Computed values

monolayer of WSe2, one impact of a neutral 35 eV Ar atom, incident along the normal, aimed at a point 0.1 Å from the middle of the widest gap between the top atoms, on a line that passes 1.81 Å from Se at the top and 1.94 Å from Se at the top, slab at 0 K / RPBE molecular dynamics (remark: not checked against measurements; one trajectory, not a mean) / greatest recoil energy of any of the slab's atoms 2.56 eV